First-principles data

Calculations on a C atom (bonded to 2 H, C and S) of intact adsorbed EtSH on clean amorphous InGaZnO₄ (surface concentration Γ = 0.86 nm⁻²) with HSE06 ΔSCF on r2SCAN+rVV10 geometries (remark: not checked against measurements; one small patch, and a learned potential made the glass; at best metastable, as a reacted form is lower) yield a core-level C 1s binding-energy shift (relative to C bonded to 2 H, C and S in gaseous EtSH) of -0.14 eV.
With DFT-HSE06, we obtain for the complex formed by a B substitutional on Si and Cu at an interstitial site (B(Si)–Cuᵢ) in α-quartz SiO₂ (space group P3₂21) (charge -1, spin 1/2, about C2 symmetry, nucleus: O with 2 Si at 1.60 to 1.71 Å, 2.57 Å from the atom with the most spin, mean of 2 alike) (remark: this charge is never the stable one) a ¹⁷O isotropic hyperfine coupling constant of -117 MHz, a ¹⁷O dipolar hyperfine coupling T (A∥ = a_iso + 2T) of -24.1 MHz, a ¹⁷O CQ of -4.54 MHz, an asymmetry parameter η of 0.48, a Voronoi spin population of the atom of 0.152 electrons and a PAW-sphere s spin population of the atom of 0.013 electrons.
With HSE06 on r2SCAN+rVV10 geometries, we obtain for a free-standing (100) film of 6 cation layers cut from antipolar orthorhombic (Pbca) HfO2 (indexed on a 10.0 × 5.2 × 5.0 Å cell, with 3 H2O taken up on each face per 26 Å² cell) (remark: not checked against measurements; some molecules are loosely bound and turn easily; sensitive to the arrangement of H; the k-mesh can miss a band edge) an ionization energy averaged over both surfaces of 8.71 eV, an electron affinity averaged over both surfaces of 2.51 eV and a computed Eg (counting any surface states) of 6.20 eV.
Calculations on the reaction SnCl4(g) → SnCl3* + Cl* (dissociative adsorption) at neighbouring atoms of two dimers in one row (bare Si and bare Si) on Si(001)-(2×1) with all other surface sites capped by H (surface cell area 2.36 nm²) with r2SCAN+rVV10 yield a Sn-Si internuclear distance across the new bond in the optimized product structure of 2.59 Å and a Cl-Si internuclear distance across the new bond in the optimized product structure of 2.08 Å.
With rev-vdW-DF2//r2SCAN+rVV10, we obtain for dichlorodimethylsilane adsorbed on pristine Ru(0001) (1.01 nm² surface unit cell) (remark: this method missed its lab check on desorption) a molecular adsorption energy (negative if bound) of -0.67 eV.